DFT results

compound & symmetry & case & method & remark & hole effective mass m$_h$* harmonically averaged over directions [m_0] \\
\hline
GeCAs2O & Cc & - & GGA-PBEsol & - & 0.448 \\
Al1 La1 Lu1 O6 Y1 & R3 & 1:1 superlattice & GGA-PBEsol & - & 2.682 \\
K1 Li1 Nb2 O6 & R3 & - & r²SCAN+D3(BJ)-ATM & doubtful & 2.491 \\
calcite-type cadmium(II) carbonate & - & - & PW91 & - & 1.671 \\
Al1 Ga1 P2 & P-4m2 & 2:2 superlattice & GLLB-SC & - & 0.312 \\
Li1 S2 Sc1 & P-6m2 & - & DFT-LDA & - & 0.712 \\
Ba6 Bi2 N1 P1 & P-6m2 & 2:2 superlattice & PBE+D4 & - & 0.104 \\
HfZrSn2S4Se4 & P3m1 & 1 + 1 superlattice & rev-vdW-DF2 & - & 0.607 \\